- O8ScTlW2 (C2/c): r²SCAN Vzz(W) 22.0 ×10²¹ V/m², electric field gradient asymmetry η at the tungsten nucleus 0.75
- AsNiSb (Pmn2_1): r²SCAN Vzz(Ni) 0.48 ×10²¹ V/m², electric field gradient asymmetry η at the nickel nucleus 0.40, magnitude of CQ(Ni) 1.89 MHz, Ni NQR frequency ν_NQR (highest line) 0.972 MHz, Vzz(Sb) 10.0 ×10²¹ V/m², electric field gradient asymmetry η at the antimony nucleus 0.48